Within RPBE ΔSCF on r²SCAN+rVV10 geometries, a surface W atom (bonded to 10 W, and to Hf of the adsorbate; level with the adsorbate-free surface's top heavy atom) beside intact adsorbed HfCl4 on adsorbate-free W(110) (adsorbate coverage of 0.88 per nm²) (remark: its lab check passed, but had no case like this) is found to have a core-level W 4f7/2 binding energy (from the Fermi level, calibrated to one measured line) of 30.85 eV and a core-level W 4f7/2 binding-energy shift (relative to the substrate's own line) of -0.54 eV.